Computed values

Compound; Case; Method; Remark; Equilibrium defect charge state across the full band gap of In₀.₅Ga₀.₅As [e]
arsenic on the aluminum site near the interface of Al₂O₃ on cation-terminated In₀.₅Ga₀.₅As(001); 2.1 Å into the amorphous Al2O3 from interface 1, the upper cation-terminated (001) face of In0.5Ga0.5As against Al2O3, at a site bonded to 6 O; HSE06; "one site in one model; shallow levels aren't counted; includes a wider rearrangement of the stack"; 0.00